Computed values

transition-state theory on optB88-vdW//r2SCAN+rVV10 (no better than guessing on published processes) run on clean TiN(100) vs. a-SiO2 with 4.1 OH/nm², initial uptake of MoO2Br2 after the inhibitor bis(dimethylamino)dimethylsilane (100 Pa; a full layer wherever it stays), P_prec = 10 Pa (remark: r2SCAN+rVV10 missed its lab check on sticking probabilities; first steps on ideal surfaces, not a film's selectivity; one patch of a glass that a learned potential made; the slab has a lower form; this approach missed its lab check on selectivity) finished: log10 of the uptake rate on TiN(100) over that on SiO2 (250 °C) = 4.8